Simulation summary

## HfTa3Se5O3 (space group Pmm2, orthorhombic)
PBE results
remark: doubtful: it includes the strain energy of another functional's geometry
mixing enthalpy with respect to Pmmm HfTa3O8 and Pmmm HfTa3Se8: 68.91 meV/atom

## HfTa3Se3O5 (space group Pmm2)
LDA results
remark: doubtful: it includes the strain energy of another functional's geometry
mixing enthalpy with respect to Pmmm HfTa3O8 and Pmmm HfTa3Se8: 103.5 meV/atom